r2SCAN+U gives BaWF7 [P21/m] a depth of the other spin channel's band edge below the valence band maximum of 3.07 eV and an opposite-spin CBM relative to the overall CBM of 0.63 eV.
DFT (r2SCAN) gives KAgAlF6 [C2] a depth of the other spin channel's band edge below the valence band maximum of 0.33 eV and an opposite-spin CBM relative to the overall CBM of 4.38 eV.
r2SCAN+U predicts that Cs3NpCl8 [Cc] has a depth of the other spin channel's band edge below the valence band maximum of 0.02 eV and an opposite-spin CBM relative to the overall CBM of 1.39 eV.
r2SCAN+U gives CsSrPuCl6 [P-31c] a depth of the other spin channel's band edge below the valence band maximum of 1.99 eV and an opposite-spin CBM relative to the overall CBM of 1.68 eV.
r2SCAN+rVV10 gives C28H24CoN6O8 [P-1] a depth of the other spin channel's band edge below the valence band maximum of 0.19 eV and an opposite-spin CBM relative to the overall CBM of 0.09 eV.
DFT (r2SCAN) gives RbK2Gd(AsO4)2 [P-3m1] a depth of the other spin channel's band edge below the valence band maximum of 0.07 eV and an opposite-spin CBM relative to the overall CBM of 0.10 eV.
r2SCAN+U predicts that ZnMnCr2F8 [C2/m] has a depth of the other spin channel's band edge below the valence band maximum of 1.90 eV and an opposite-spin CBM relative to the overall CBM of 0.02 eV.
r2SCAN+U gives NiSb3(PO4)6 [R3] a depth of the other spin channel's band edge below the valence band maximum of 0.00 eV and an opposite-spin CBM relative to the overall CBM of 2.68 eV.
r2SCAN+U+rVV10 gives AuCrI4 [C2/c] a depth of the other spin channel's band edge below the valence band maximum of 0.09 eV and an opposite-spin CBM relative to the overall CBM of 1.71 eV.
DFT (r2SCAN) predicts that CeDyS3 [Pnma] has a depth of the other spin channel's band edge below the valence band maximum of 1.06 eV and an opposite-spin CBM relative to the overall CBM of 0.08 eV.
r2SCAN+U gives Cs5CaNi4F15 [P63/mmc] a depth of the other spin channel's band edge below the valence band maximum of 0.18 eV and an opposite-spin CBM relative to the overall CBM of 0.95 eV.
r2SCAN+U gives Y2Co(SO4)2(TeO3)2 [P-1] a depth of the other spin channel's band edge below the valence band maximum of 0.04 eV and an opposite-spin CBM relative to the overall CBM of 0.35 eV.
DFT (r2SCAN) gives UVSe3 [Pnma] a depth of the other spin channel's band edge below the valence band maximum of 0.53 eV and an opposite-spin CBM relative to the overall CBM of 0.86 eV.
r2SCAN+U gives MgVSiO5 [Cc] a depth of the other spin channel's band edge below the valence band maximum of 1.40 eV and an opposite-spin CBM relative to the overall CBM of 0.79 eV.
r2SCAN+rVV10 gives C16H12CoN2O6 [P21/c] a depth of the other spin channel's band edge below the valence band maximum of 0.65 eV and an opposite-spin CBM relative to the overall CBM of 0.24 eV.
r2SCAN+U gives Ca2Mn2Si4O11(OH)4·2H2O [C2] a depth of the other spin channel's band edge below the valence band maximum of 1.42 eV and an opposite-spin CBM relative to the overall CBM of 1.51 eV.